Calculated properties

Compound  Symmetry  System  Functional  Remark  Result
Hg3SnO2F6  P-3m1  -  r2SCAN+rVV10  -  field gradient Vzz (Hg) -49.8 ×10²¹ V/m²; field gradient's asymmetry (Hg) 0.10; quadrupole coupling size (Hg) 466 MHz; highest NQR line (Hg) 233 MHz
MgB₂C₂  Cmce  -  r2SCAN  -  electron polaron mass 0.63 m_e
CaAg2IrF8  P2/m  -  r2SCAN  -  states at Fermi level with spin-orbit coupling 0.19 per eV per atom
K3IrCl7  Cm  -  r2SCAN+rVV10  -  distance to the next valence band of its spin 0.13 eV
La2Ir3AuGe4  P-4m2  197Au Mössbauer spectrum  r2SCAN  -  quadrupole splitting (Au) 1.14 mm/s; field gradient Vzz (Au) 10.7 ×10²¹ V/m²; field gradient's asymmetry (Au) 0.00
VRh₂Ir  Ama2  -  r2SCAN  -  field gradient Vzz (Ir) -8.71 ×10²¹ V/m²; field gradient's asymmetry (Ir) 0.56
LuAl3C3  P63/mmc  -  HSE06 + spin-orbit coupling  -  undoped conductivity over relaxation time (a, 300 K) 2.5e-06 ×10¹⁸ per Ω m s; undoped conductivity over relaxation time (c, 300 K) 4.3e-06 ×10¹⁸ per Ω m s
MnSbTe4  C2/m  -  r2SCAN + spin-orbit coupling  -  magnetic anisotropy constant 1.25 MJ/m³
C11H11N3O4  P-1  -  r2SCAN+rVV10 shifted to the HSE06 gap  -  onset of direct absorption at 10 per μm 3.40 eV
YAgAuSi₂  I4̄m2  -  r2SCAN  -  quadrupole coupling size (Au) 142 MHz; highest NQR line (Au) 71.1 MHz; field gradient Vzz (Si) -0.80 ×10²¹ V/m²; field gradient's asymmetry (Si) 0.27
YFeCuGe₂  I4̄m2  -  r2SCAN + spin-orbit coupling  -  orbital moments (spins along c, Fe) 0.068 μB; orbital moments (spins along [110], Fe) 0.064 μB
tantalum pentoxide (Ta₂O₅)  Cm  point defect Nb_Ta, site 2a at 0.48 0 0.45, in the growth that favours it most  r2SCAN with HSE06 band edges  further charges may be stable  formation energy with Fermi level in mid gap 1.89 eV
FeNiB  Pnma  -  r2SCAN + spin-orbit coupling  -  orbital moments (spins along a, Fe) 0.046 μB; orbital moments (spins along b, Fe) 0.044 μB; orbital moments (spins along b, Ni) 0.017 μB
Ca₈InGa₂  C2/m  -  r2SCAN  -  field gradient Vzz (In) 5.36 ×10²¹ V/m²; field gradient's asymmetry (In) 0.46; quadrupole coupling size (In) 100 MHz; highest NQR line (In) 16.4 MHz
Co₆IrPt  P6̄m2  iridium-193 Mössbauer spectra  r2SCAN  -  quadrupole splitting (Ir) -0.13 mm/s; field gradient Vzz (Ir) -0.83 ×10²¹ V/m²; field gradient's asymmetry (Ir) 0.00
Zn(0001) on Al-ended Ti2AlC(0001) (211 MAX structure)  -  -  r2SCAN+rVV10  -  work of adhesion (at most twice the metal's surface energy) 1.28 J/m²
tetragonal NbP(001) on cubic LaMg₃(100)  -  -  r2SCAN+rVV10  the work of separation and contact potential missed their lab checks  work of separation 1.69 J/m²; contact potential 1.22 eV
CaMg₂P₂  P3̄m1  -  r2SCAN + spin-orbit coupling  -  undoped Seebeck coefficient with scattering by density of states (900 K) 28 μV/K
MgIrSi₂  Cmcm  -  r2SCAN  -  quadrupole coupling size (Ir) 229 MHz; highest NQR line (Ir) 115 MHz
lanthanum magnesium titanate (La₂MgTiO₆)  P2₁/c  on the r2SCAN structure  G0W0 from HSE06  -  calculated least direct gap 5.65 eV
Ce₂(CN₂)N₂  P3̄m1  at 300 K  r2SCAN  -  lattice thermal conductivity (a) 12 W/(m K); lattice thermal conductivity (b) 12 W/(m K); lattice thermal conductivity (c) 4.9 W/(m K)
Sr3Ir2O7  I4/mmm  193Ir Mössbauer spectrum  r2SCAN  -  quadrupole splitting (Ir) -0.82 mm/s; field gradient Vzz (Ir) -5.31 ×10²¹ V/m²; field gradient's asymmetry (Ir) 0.00
YSbS₃  P2₁/m  point defect Hᵢ  DD-RSH-CAM  -  transition level above valence band (+1/-1) 1.15 eV; transition level below conduction band (+1/-1) 0.32 eV
m-hafnium oxide  -  point defect As_Hf, in the growth that favours it most  r2SCAN with HSE06 band edges  -  formation energy with Fermi level in mid gap 0.84 eV